rhombohedral ScInN2 (space group R-3m), -3% uniaxial strain along [0001] / DFT-PBE / mean electron mass: 0.45 electron masses